First-principles data

At the r2SCAN+rVV10 level, CaPbZnWO6 (space group Pc) shows a magnetization M of 0.00 Bohr magnetons per atom.
According to r²SCAN, calcite-type iron borate has a magnetization M of 0.00 Bohr magnetons per atom.
At the r²SCAN level, tetragonal Ir₂Zn₂Al (space group I4/mmm) shows a magnetization M of 0.00 Bohr magnetons per atom.
According to r²SCAN, PrPaO4 (space group R-3m) (remark: 4f moments left out) has a magnetization M of 0.00 Bohr magnetons per atom.
At the r²SCAN level, hexagonal SrPd₇ (space group P6₃/mmc) (remark: the magnetic order is undecided) shows a magnetization M of 0.13 Bohr magnetons per atom.
At the r2SCAN+U level, rhombohedral Bi₄FeAl₃O₁₂ (space group R3c) (remark: the magnetic order is undecided) shows a magnetization M of 0.25 Bohr magnetons per atom.
At the r²SCAN level, cubic TlGdSe₂ (space group Fd3̄m) shows a magnetization M of 0.00 Bohr magnetons per atom.
According to r²SCAN, cubic LiCoH₃ (space group Pm3̄m) has a magnetization M of 0.20 Bohr magnetons per atom.